Formula; Symmetry; System; Method; Result
NbI5; P-1; at 2 GPa; DFT (LDA); hole effective mass mh* harmonically averaged over directions 0.510 m_e
W₂AlPt; Pmmm, no. 47; -; r2SCAN-L; computed bandgap 0.00 eV